DFT results

14H-SiC (P3m1), +3% biaxial strain in the (10-10) plane, other dimensions held; DFT-PBEsol; hole mass (harmonic mean over directions) 0.664 m_e; mean in-plane stress, positive in tension 15.34 GPa [lab value: unstrained SiC (4H, P63mc): hole mass 1 m_e (300 K)]
monoclinic Y2Al3BN6 (Cm), under an applied pressure of 4.5 GPa; DFT (r2SCAN) (remark: doubtful); hole mass (harmonic mean over directions) 3.377 m_e
Na5InSe2S2 (P21), +0.5% uniaxial strain along [001]; DFT-PBEsol; hole mass (harmonic mean over directions) 0.560 m_e; energy relative to the unstrained cell 0.020 meV/atom; uniaxial stress, positive in tension 0.102 GPa
monoclinic SnGeSi4N8 (Pm), (001) in-plane biaxial strain of -3%, no out-of-plane cell relaxation; DFT-PBEsol (remark: doubtful); hole mass (harmonic mean over directions) 6.148 m_e